Simulation summary

With GGA-PBEsol, we obtain for PbSi4C3Ge2 (P3m1) a ΔEf of 0.06 eV atom⁻¹.